Simulation summary

compound, space group, method, B_0 [GPa]
BaCa₅HfO₈, "Immm, #71", MACE-MPA-0 (machine-learned potential), 93
LaNi₂Ag₃, "P6/mmm, #191", PBEsol, 116
RbTl₂NbSe₄, "I4̄2m, #121", PBEsol, 20
Au2SiS3, Cmc21, MACE-MPA-0 (machine-learned potential), 14
Zr₂MoCu, "P4/mmm, #123", PBEsol, 139
LiYS2, I-42d, PBEsol, 33
CsRb₂I₃, "P3̄m1, #164", PBEsol0, 11
luzonite Cu₃AsS₄, -, MACE-MPA-0 (machine-learned potential), 62
MgSc₃Pd₂, "P4/mmm, #123", PBEsol, 80
NiCuPb₂, "P3̄m1, #164", HSE06, 79
La₃Zn₂, "I4/mmm, #139", MACE-MPA-0 (machine-learned potential), 36
Cd2Zn2SeTe3, R3m, Stillinger-Weber (force field), 50
Hf2SnSiO8, Cmm2, BEEF-vdW, 207
In₅NP₄, "I4̄, #82", GFN1-xTB (tight binding), 67
CuInTeS, "Cc, #9", PET-OMAD-S (machine-learned potential), 58
MgBePN₃, "Cm, #8", PBEsol, 176
Ti₄MoWAl₆, "C2/m, #12", HSE06, 143
ordered Sr₀.₅Ca₀.₅O, "R3̄m, #166", PBEsol, 103
ordered SiSe₁.₅S₀.₅, "P2₁, #4", MACE-MPA-0+D3(BJ) (machine-learned potential), 17
Ta₂W₄Mo, "R3̄m, #166", PBEsol, 284
LiBeBi, P63mc, PET-OMAD-S+D3(BJ) (machine-learned potential), 57
YGaCO, P63mc, MACE-MPA-0+D3(BJ) (machine-learned potential), 145
In₂AlNSb₂, "P3m1, #156", HSE06, 58
Zr₂TaSe₄Te₂, "P3m1, #156", rVV10, 35
HfTiN, "P4/nmm, #129", PET-MAD-S 1.6 (machine-learned potential), 160
Au₂CuAl, "P4/mmm, #123", PBEsol, 158
Y₂RuNi, "P4/mmm, #123", PBEsol, 108
VPt₂S₅Se, "P3m1, #156", rVV10, 47
In4AlGaN6, Pm, SevenNet-0 (machine-learned potential), 135
Na4Ag2Br5Cl, Cmmm, PET-OMat-S+D3(BJ) (machine-learned potential), 29
TaNi₅, "Cmmm, #65", HSE06, 223
V₄Nb₃, "I4/mmm, #139", PBEsol, 186